Calculated properties

With HSE06 with spin-orbit coupling where it matters, at 300 K, we obtain for Ca3CdO4 (Cmmm, orthorhombic) a HSE06 electron DOS mass of 0.36 mₑ.

Calculations on dolomite-type CaSn(BO3)2 with HSE06 with spin-orbit coupling where it matters, at 300 K yield a HSE06 electron DOS mass of 0.71 mₑ.